Simulation summary

Formula, System, Functional, Remark, Result
non-crystalline In–Ga–Zn oxide with [In]:[Ga]:[Zn] = 4:1:1, "O atom (bonded to 2 In and 1 Zn; 3.28 Å from the defect) at an O vacancy holding one H (charge +1; as H on metal; the missing O was bonded to 3 In; nearest metals In at 2.1 Å, In at 2.3 Å, In at 2.5 Å, In at 3.1 Å and In at 3.2 Å)", r2SCAN, "not checked against measurements; a learned potential made the glass; without the cell's charged background, about 0.2 eV higher per unit of positive charge; with the core hole its sign may differ", "ΔE_B(O 1s, initial state) with respect to the pristine-film O average -0.15 eV; initial-state O 1s core-level shift (CLS) from the same atom's binding energy in the pristine structure 0.07 eV"
amorphous In-Ga-Zn oxide (In:Ga:Zn = 3:2:1), "O atom (bonded to 2 In and 2 Ga; 3.11 Å from the defect) at an O vacancy holding one H (charge -1; as H on metal; the missing O was bonded to 1 In, 1 Ga and 1 Zn; nearest metals In at 1.7 Å, Ga at 1.8 Å, Ga at 2.7 Å, Ga at 3.1 Å and In at 3.7 Å)", r2SCAN, "not checked against measurements; a learned potential made the glass; metals trap two of the electrons, and in HSE06 such forms are almost never as stable as charge +1; includes a lasting rearrangement of the glass; without the cell's charged background, about 0.2 eV higher per unit of positive charge; with the core hole its sign may differ", "ΔE_B(O 1s, initial state) with respect to the pristine-film O average -0.11 eV; initial-state O 1s core-level shift (CLS) from the same atom's binding energy in the pristine structure 0.02 eV"
amorphous In-Ga oxide (In:Ga = 1:5), "O atom (bonded to 1 In and 2 Ga; to 1 In and 3 Ga without the defect; 2.69 Å from the defect) at an O vacancy holding one H (charge +1; as H on metal; the missing O was bonded to 3 Ga; nearest metals Ga at 2.0 Å, Ga at 2.1 Å, Ga at 2.2 Å, In at 3.5 Å and In at 3.7 Å)", r2SCAN, "not checked against measurements; a learned potential made the glass; without the cell's charged background, about 0.2 eV higher per unit of positive charge; with the core hole its sign may differ", "ΔE_B(O 1s, initial state) with respect to the pristine-film O average 0.12 eV; initial-state O 1s core-level shift (CLS) from the same atom's binding energy in the pristine structure -0.15 eV"
amorphous InGaZnO4 cooled from the melt at 3 K/ps, "O atom (bonded to 2 Ga and 2 Zn; 2.71 Å from the defect) at interstitial H (charge -1; as H on metal; nearest metals Zn at 1.6 Å, Ga at 1.7 Å, Zn at 3.0 Å, Ga at 3.2 Å and In at 3.3 Å)", r2SCAN, "not checked against measurements; a learned potential made the glass; usually not the lowest form at this charge; without the cell's charged background, about 0.2 eV higher per unit of positive charge; with the core hole its sign may differ", "ΔE_B(O 1s, initial state) with respect to the pristine-film O average 0.28 eV; initial-state O 1s core-level shift (CLS) from the same atom's binding energy in the pristine structure 0.15 eV"
non-crystalline In–Ga–Zn oxide with [In]:[Ga]:[Zn] = 10:1:1, "O atom (bonded to 2 In and 1 Ga; to 3 In and 1 Ga without the defect; 2.56 Å from the defect) at an O vacancy holding one H (charge +1; as H on metal; the missing O was bonded to 4 In; nearest metals In at 2.0 Å, In at 2.5 Å, In at 2.6 Å, In at 3.4 Å and In at 4.2 Å)", r2SCAN, "not checked against measurements; a learned potential made the glass; without the cell's charged background, about 0.2 eV higher per unit of positive charge; with the core hole its sign may differ", "ΔE_B(O 1s, initial state) with respect to the pristine-film O average -0.25 eV; initial-state O 1s core-level shift (CLS) from the same atom's binding energy in the pristine structure -0.20 eV"
amorphous indium zinc oxide with an atomic In:Zn ratio of 1:3, "O atom (bonded to 1 In and 3 Zn; 2.78 Å from the defect) at interstitial H (charge +1; as a hydroxyl; nearest metals Zn at 2.4 Å, Zn at 2.5 Å, In at 2.6 Å, In at 2.9 Å and Zn at 2.9 Å)", r2SCAN, "not checked against measurements; a learned potential made the glass; includes a lasting rearrangement of the glass; without the cell's charged background, about 0.2 eV higher per unit of positive charge; with the core hole its sign may differ", "ΔE_B(O 1s, initial state) with respect to the pristine-film O average -0.10 eV; initial-state O 1s core-level shift (CLS) from the same atom's binding energy in the pristine structure -0.02 eV"
non-crystalline In–Ga–Zn oxide with [In]:[Ga]:[Zn] = 2:1:3, "O atom (bonded to 3 In; 2.93 Å from the defect) at an O vacancy holding two H (charge 0; as two H on metals; the missing O was bonded to 1 Ga and 3 Zn; nearest metals Zn at 1.9 Å, Zn at 2.0 Å, Zn at 2.5 Å, Ga at 3.2 Å and Zn at 3.3 Å)", r2SCAN, not checked against measurements; a learned potential made the glass; with the core hole its sign may differ, "ΔE_B(O 1s, initial state) with respect to the pristine-film O average -0.23 eV; initial-state O 1s core-level shift (CLS) from the same atom's binding energy in the pristine structure 0.17 eV"
Ga2O3 (amorphous), "O atom (bonded to 3 Ga; 3.33 Å from the defect) at an O vacancy (charge 0; the missing O was bonded to 4 Ga; nearest metals Ga at 2.0 Å, Ga at 2.1 Å, Ga at 2.3 Å, Ga at 2.3 Å and Ga at 3.1 Å)", r2SCAN, not checked against measurements; a learned potential made the glass; with the core hole its sign may differ, "ΔE_B(O 1s, initial state) with respect to the pristine-film O average 0.14 eV; initial-state O 1s core-level shift (CLS) from the same atom's binding energy in the pristine structure -0.10 eV"
amorphous In-Ga oxide (In:Ga = 2:1), "O atom (neighbours Ga at 1.85 Å (which has 4 O), In at 2.14 Å (5 O), In at 2.32 Å (6 O), In at 2.33 Å (6 O)), defect-free, quenched sample 6", r2SCAN, not checked against measurements; a learned potential made the glass, "ΔE_B(O 1s, initial state) with respect to the pristine-film O average 0.14 eV"
amorphous In-Ga-Zn oxide (In:Ga:Zn = 3:1:1), "O atom (bonded to 4 In; 2.71 Å from the defect) at an O vacancy with one H 2.9 Å away (charge -1; as H on metal; the missing O was bonded to 2 In, 1 Ga and 1 Zn; the metals nearest to the vacant site are Ga at 1.4 Å, In at 2.0 Å, In at 2.2 Å, Zn at 2.4 Å and Ga at 3.2 Å)", r2SCAN, "not checked against measurements; a learned potential made the glass; the structure isn't a minimum in HSE06; it may ionize in a larger cell; metals trap two of the electrons, and in HSE06 such forms are almost never as stable as charge +1; without the cell's charged background, about 0.2 eV higher per unit of positive charge; with the core hole its sign may differ", "ΔE_B(O 1s, initial state) with respect to the pristine-film O average 0.46 eV; initial-state O 1s core-level shift (CLS) from the same atom's binding energy in the pristine structure 0.28 eV"
non-crystalline In–Ga–Zn oxide with [In]:[Ga]:[Zn] = 2:1:2, "O atom (bonded to 2 In, 1 Ga and 1 Zn; to 2 In and 1 Ga without the defect; 2.00 Å from the defect) at an O vacancy (charge +2; the missing O was bonded to 2 In, 1 Ga and 1 Zn; nearest metals Ga at 1.6 Å, Zn at 2.1 Å, In at 2.6 Å, In at 2.8 Å and Zn at 3.4 Å)", r2SCAN, "not checked against measurements; a learned potential made the glass; without the cell's charged background, about 0.2 eV higher per unit of positive charge; with the core hole its sign may differ", "ΔE_B(O 1s, initial state) with respect to the pristine-film O average 0.50 eV; initial-state O 1s core-level shift (CLS) from the same atom's binding energy in the pristine structure 0.49 eV"
amorphous In-Ga-Zn oxide (In:Ga:Zn = 2:3:1), "O atom (bonded to 2 In and 1 Ga; 2.47 Å from the defect) at interstitial H (charge -1; as H on metal; nearest metals Zn at 1.7 Å, Ga at 2.0 Å, In at 2.2 Å, In at 2.3 Å and Zn at 2.9 Å)", r2SCAN, "not checked against measurements; a learned potential made the glass; usually not the lowest form at this charge; without the cell's charged background, about 0.2 eV higher per unit of positive charge; with the core hole its sign may differ", "ΔE_B(O 1s, initial state) with respect to the pristine-film O average -0.57 eV; initial-state O 1s core-level shift (CLS) from the same atom's binding energy in the pristine structure -0.11 eV"
amorphous In-Ga-Zn oxide (In:Ga:Zn = 5:1:6), "O atom (bonded to 4 Zn; 3.08 Å from the defect) at interstitial H (charge -1; as a hydroxyl; nearest metals Zn at 2.3 Å, Zn at 2.4 Å, Zn at 2.5 Å, In at 2.9 Å and Zn at 2.9 Å)", r2SCAN, "not checked against measurements; a learned potential made the glass; it may ionize in a larger cell; metals trap two of the electrons, and in HSE06 such forms are almost never as stable as charge +1; includes a lasting rearrangement of the glass; without the cell's charged background, about 0.2 eV higher per unit of positive charge; with the core hole its sign may differ", "ΔE_B(O 1s, initial state) with respect to the pristine-film O average 0.13 eV; initial-state O 1s core-level shift (CLS) from the same atom's binding energy in the pristine structure -0.52 eV"
non-crystalline In–Ga–Zn oxide with [In]:[Ga]:[Zn] = 1:4:1, "O atom (bonded to 1 In, 1 Ga and 2 Zn; 3.49 Å from the defect) at an O vacancy (charge 0; the missing O was bonded to 2 Ga; nearest metals Ga at 1.7 Å, Ga at 1.7 Å, Zn at 2.7 Å, Ga at 2.9 Å and Zn at 3.1 Å)", r2SCAN, not checked against measurements; a learned potential made the glass; with the core hole its sign may differ, "ΔE_B(O 1s, initial state) with respect to the pristine-film O average -0.34 eV; initial-state O 1s core-level shift (CLS) from the same atom's binding energy in the pristine structure 0.14 eV"
amorphous indium zinc oxide with an atomic In:Zn ratio of 1:1, "O atom (bonded to 2 In and 2 Zn; 3.16 Å from the defect) at interstitial H (charge -1; as a hydroxyl; nearest metals In at 2.2 Å, Zn at 2.3 Å, Zn at 2.3 Å, Zn at 2.5 Å and Zn at 2.8 Å)", r2SCAN, "not checked against measurements; a learned potential made the glass; it may ionize in a larger cell; metals trap two of the electrons, and in HSE06 such forms are almost never as stable as charge +1; without the cell's charged background, about 0.2 eV higher per unit of positive charge; with the core hole its sign may differ", "ΔE_B(O 1s, initial state) with respect to the pristine-film O average -0.07 eV; initial-state O 1s core-level shift (CLS) from the same atom's binding energy in the pristine structure 0.01 eV"
amorphous In-Zn oxide (In:Zn = 1:2), "O atom (bonded to 2 In and 2 Zn; 3.79 Å from the defect) at interstitial H (charge +1; as a hydroxyl; nearest metals Zn at 2.2 Å, Zn at 2.5 Å, In at 2.6 Å, In at 2.6 Å and In at 2.8 Å)", r2SCAN, "not checked against measurements; a learned potential made the glass; without the cell's charged background, about 0.2 eV higher per unit of positive charge; with the core hole its sign may differ", "ΔE_B(O 1s, initial state) with respect to the pristine-film O average -0.08 eV; initial-state O 1s core-level shift (CLS) from the same atom's binding energy in the pristine structure 0.20 eV"
amorphous indium gallium oxide with an atomic In:Ga ratio of 1:1, "O atom (neighbours Ga at 1.90 Å (which has 4 O), Ga at 1.97 Å (3 O), In at 2.13 Å (5 O), In at 2.24 Å (4 O); 3.14 Å from the defect) at an O vacancy holding one H (charge -1; as H on metal; the missing O was bonded to 1 In and 2 Ga; nearest metals Ga at 2.0 Å, Ga at 2.2 Å, In at 2.3 Å, In at 2.8 Å and In at 3.5 Å)", r2SCAN, "not checked against measurements; a learned potential made the glass; metals trap two of the electrons, and in HSE06 such forms are almost never as stable as charge +1; includes a lasting rearrangement of the glass; without the cell's charged background, about 0.2 eV higher per unit of positive charge; with the core hole its sign may differ", "ΔE_B(O 1s, initial state) with respect to the pristine-film O average 1.00 eV; initial-state O 1s core-level shift (CLS) from the same atom's binding energy in the pristine structure 0.71 eV"
amorphous indium zinc oxide with an atomic In:Zn ratio of 2:1, "O atom (bonded to 2 In and 2 Zn; 3.09 Å from the defect) at an O vacancy with one H 3.7 Å away (charge -1; as H on metal; the missing O was bonded to 1 In and 2 Zn; the metals nearest to the vacant site are Zn at 1.7 Å, In at 1.8 Å, Zn at 1.8 Å, Zn at 3.0 Å and In at 3.4 Å)", r2SCAN, "not checked against measurements; a learned potential made the glass; it may ionize in a larger cell; metals trap two of the electrons, and in HSE06 such forms are almost never as stable as charge +1; without the cell's charged background, about 0.2 eV higher per unit of positive charge; with the core hole its sign may differ", "ΔE_B(O 1s, initial state) with respect to the pristine-film O average -0.01 eV; initial-state O 1s core-level shift (CLS) from the same atom's binding energy in the pristine structure 0.04 eV"
amorphous In2O3, "O atom (bonded to 4 In; 3.07 Å from the defect) at an O vacancy with one H 3.3 Å away (charge -1; as H on metal; the missing O was bonded to 3 In; the metals nearest to the vacant site are In at 1.4 Å, In at 1.9 Å, In at 2.3 Å, In at 3.1 Å and In at 3.8 Å)", r2SCAN, "not checked against measurements; a learned potential made the glass; metals trap two of the electrons, and in HSE06 such forms are almost never as stable as charge +1; without the cell's charged background, about 0.2 eV higher per unit of positive charge; with the core hole its sign may differ", "ΔE_B(O 1s, initial state) with respect to the pristine-film O average 0.24 eV; initial-state O 1s core-level shift (CLS) from the same atom's binding energy in the pristine structure 0.04 eV"
amorphous gallium zinc oxide with an atomic Ga:Zn ratio of 1:1, "O atom (bonded to 1 Ga and 2 Zn; 1.68 Å from the defect) at an O vacancy (charge +2; the missing O was bonded to 2 Ga and 1 Zn; nearest metals Zn at 1.5 Å, Ga at 2.1 Å, Ga at 2.9 Å, Zn at 3.1 Å and Ga at 3.3 Å)", r2SCAN, "not checked against measurements; a learned potential made the glass; includes a lasting rearrangement of the glass; without the cell's charged background, about 0.2 eV higher per unit of positive charge; with the core hole its sign may differ", "ΔE_B(O 1s, initial state) with respect to the pristine-film O average -0.13 eV; initial-state O 1s core-level shift (CLS) from the same atom's binding energy in the pristine structure 0.52 eV"
amorphous gallium zinc oxide with an atomic Ga:Zn ratio of 2:1, "O atom (bonded to 3 Ga; 2.72 Å from the defect) at interstitial H (charge -1; as H on metal; nearest metals Ga at 1.6 Å, Zn at 1.8 Å, Zn at 3.0 Å, Ga at 3.4 Å and Ga at 3.4 Å)", r2SCAN, "not checked against measurements; a learned potential made the glass; usually not the lowest form at this charge; without the cell's charged background, about 0.2 eV higher per unit of positive charge; with the core hole its sign may differ", "ΔE_B(O 1s, initial state) with respect to the pristine-film O average 0.17 eV; initial-state O 1s core-level shift (CLS) from the same atom's binding energy in the pristine structure -0.46 eV"
non-crystalline In–Ga–Zn oxide with [In]:[Ga]:[Zn] = 2:1:1, "O atom (bonded to 4 In; 4.00 Å from the defect) at an O vacancy holding one H (charge +1; as H on metal; the missing O was bonded to 1 In, 2 Ga and 1 Zn; nearest metals Ga at 1.8 Å, Zn at 1.8 Å, In at 2.2 Å, Ga at 2.9 Å and In at 3.7 Å)", r2SCAN, "not checked against measurements; a learned potential made the glass; without the cell's charged background, about 0.2 eV higher per unit of positive charge; with the core hole its sign may differ", "ΔE_B(O 1s, initial state) with respect to the pristine-film O average 0.17 eV; initial-state O 1s core-level shift (CLS) from the same atom's binding energy in the pristine structure -0.03 eV"
amorphous indium gallium oxide with an atomic In:Ga ratio of 3:1, "O atom (bonded to 2 In and 1 Ga; 2.99 Å from the defect) at an O vacancy holding one H (charge +1; as H on metal; the missing O was bonded to 3 In; nearest metals In at 2.2 Å, In at 2.5 Å, In at 2.6 Å, In at 2.8 Å and Ga at 3.0 Å)", r2SCAN, "not checked against measurements; a learned potential made the glass; without the cell's charged background, about 0.2 eV higher per unit of positive charge; with the core hole its sign may differ", "ΔE_B(O 1s, initial state) with respect to the pristine-film O average 0.31 eV; initial-state O 1s core-level shift (CLS) from the same atom's binding energy in the pristine structure 0.21 eV"
amorphous indium gallium oxide with an atomic In:Ga ratio of 1:2, "O atom (bonded to 1 In and 2 Ga; 2.99 Å from the defect) at interstitial H (charge -1; as a hydroxyl; nearest metals Ga at 2.3 Å, Ga at 2.5 Å, In at 2.5 Å, Ga at 2.9 Å and In at 3.0 Å)", r2SCAN, "not checked against measurements; a learned potential made the glass; metals trap two of the electrons, and in HSE06 such forms are almost never as stable as charge +1; includes a lasting rearrangement of the glass; without the cell's charged background, about 0.2 eV higher per unit of positive charge; with the core hole its sign may differ", "ΔE_B(O 1s, initial state) with respect to the pristine-film O average 0.34 eV; initial-state O 1s core-level shift (CLS) from the same atom's binding energy in the pristine structure -0.10 eV"
non-crystalline In–Ga–Zn oxide with [In]:[Ga]:[Zn] = 1:3:2, "O atom (bonded to 1 In, 1 Ga and 1 Zn; 2.98 Å from the defect) at interstitial H (charge -1; as H on metal; nearest metals Ga at 1.8 Å, Zn at 1.8 Å, Zn at 2.8 Å, In at 2.9 Å and Ga at 3.1 Å)", r2SCAN, "not checked against measurements; a learned potential made the glass; usually not the lowest form at this charge; without the cell's charged background, about 0.2 eV higher per unit of positive charge; with the core hole its sign may differ", "ΔE_B(O 1s, initial state) with respect to the pristine-film O average -0.06 eV; initial-state O 1s core-level shift (CLS) from the same atom's binding energy in the pristine structure -0.08 eV"
amorphous In-Ga-Zn oxide (In:Ga:Zn = 3:1:2), "O atom (bonded to 3 In; 3.82 Å from the defect) at an O vacancy with one H 4.0 Å away (charge -1; as H on metal; the missing O was bonded to 2 In and 2 Zn; the metals nearest to the vacant site are In at 1.3 Å, In at 1.7 Å, In at 2.8 Å, Zn at 3.8 Å and Ga at 3.8 Å)", r2SCAN, "not checked against measurements; a learned potential made the glass; metals trap two of the electrons, and in HSE06 such forms are almost never as stable as charge +1; without the cell's charged background, about 0.2 eV higher per unit of positive charge; with the core hole its sign may differ", "ΔE_B(O 1s, initial state) with respect to the pristine-film O average -0.17 eV; initial-state O 1s core-level shift (CLS) from the same atom's binding energy in the pristine structure 0.08 eV"
amorphous In-Zn oxide (In:Zn = 1:5), "O atom (bonded to 2 In and 3 Zn; 3.84 Å from the defect) at an O vacancy holding one H (charge -1; as H on metal; the missing O was bonded to 2 In and 2 Zn; nearest metals Zn at 1.8 Å, In at 2.3 Å, In at 2.4 Å, Zn at 2.7 Å and Zn at 3.6 Å)", r2SCAN, "not checked against measurements; a learned potential made the glass; it may ionize in a larger cell; metals trap two of the electrons, and in HSE06 such forms are almost never as stable as charge +1; without the cell's charged background, about 0.2 eV higher per unit of positive charge; with the core hole its sign may differ", "ΔE_B(O 1s, initial state) with respect to the pristine-film O average 0.05 eV; initial-state O 1s core-level shift (CLS) from the same atom's binding energy in the pristine structure -0.26 eV"
amorphous gallium zinc oxide with an atomic Ga:Zn ratio of 1:5, "O atom (bonded to 4 Zn; 3.36 Å from the defect) at an O vacancy holding two H (charge 0; as two H on metals; the missing O was bonded to 1 Ga and 3 Zn; nearest metals Ga at 1.8 Å, Zn at 2.0 Å, Zn at 2.7 Å, Zn at 2.8 Å and Zn at 3.1 Å)", r2SCAN, not checked against measurements; a learned potential made the glass; with the core hole its sign may differ, "ΔE_B(O 1s, initial state) with respect to the pristine-film O average 0.13 eV; initial-state O 1s core-level shift (CLS) from the same atom's binding energy in the pristine structure 0.02 eV"